{"formula": "Al(C2H5)2F(ads) → Al(C2H5)F(ads) + C2H5(ads) on Al-terminated ZrAl3-type ZrAl3(110)", "xc": "optB88-vdW//rev-vdW-DF2", "remark": "this method puts whole depositions too far uphill", "reaction energy (each species adsorbed separately) [eV]": -0.07}